r2SCAN+rVV10 gives TbZrSb (I4/mmm) a heat of formation of -1.0 eV per atom.
r²SCAN gives AlB$_4$Mg (Pbam, orthorhombic) a heat of formation of -0.1 eV per atom.
r2SCAN+rVV10 gives C32H26N2O2S4 (P-1) a heat of formation of -0.1 eV per atom.
r²SCAN predicts that AgAl$_2$Mg$_2$ (C2/m, monoclinic) has a heat of formation of 0.0 eV per atom.
r²SCAN predicts that A-site-ordered spinel Cr$_4$InLiS$_8$ has a heat of formation of -1.1 eV per atom.
r²SCAN gives O$_4$OsTl (I4$_1$/a, tetragonal) a heat of formation of -1.0 eV per atom.
r2SCAN+U gives CoV3(PO4)4 (P1) a heat of formation of -2.4 eV per atom.
r²SCAN predicts that B$_2$Ni$_3$Rh (C2/m, monoclinic) has a heat of formation of -0.2 eV per atom.
r2SCAN+rVV10 predicts that Na3Ca2UTe6 (C2/m) has a heat of formation of -1.3 eV per atom.
r2SCAN+rVV10 gives GeI$_6$Th (P$\bar{3}$1m, trigonal) a heat of formation of -0.9 eV per atom.
r²SCAN predicts that AuKS$_5$ (Ibam, orthorhombic) has a heat of formation of -0.4 eV per atom.
r²SCAN gives FeHfRuSc (F$\bar{4}$3m, cubic) a heat of formation of -0.4 eV per atom.
r²SCAN predicts that Ca2Ni4InSn3 (P-4m2) has a heat of formation of -0.4 eV per atom.
r²SCAN predicts that CrMo$_5$V$_6$ (Cmmm, orthorhombic) has a heat of formation of -0.1 eV per atom.
r2SCAN+rVV10 gives Br$_4$SnSr (C2/m, monoclinic) a heat of formation of -1.6 eV per atom.
r²SCAN gives Al$_3$Ru$_4$Si (P4/mmm, tetragonal) a heat of formation of -0.7 eV per atom.
r²SCAN gives As$_2$CdCe$_2$O$_2$V (P$\bar{4}$m2, tetragonal) a heat of formation of -2.0 eV per atom.
r²SCAN predicts that Cu$_2$NiPd$_2$ (C2/m, monoclinic) has a heat of formation of 0.0 eV per atom.
r²SCAN gives CsAl3P6O20 (Aea2) a heat of formation of -2.7 eV per atom.
r²SCAN gives CaNi12 (I4/mmm) a heat of formation of 0.0 eV per atom.
r²SCAN gives IrNiRhW (I$\bar{4}$m2, tetragonal) a heat of formation of -0.2 eV per atom.
r2SCAN+rVV10 gives antiperovskite BiNSr$_3$ a heat of formation of -1.1 eV per atom.
r2SCAN+rVV10 predicts that C$_{15}$H$_8$ClN$_2$O$_3$Re (C2/m, monoclinic) has a heat of formation of -0.2 eV per atom.
r2SCAN+rVV10 gives BaMgSb$_2$Sr (Cmc2$_1$, orthorhombic) a heat of formation of -1.2 eV per atom.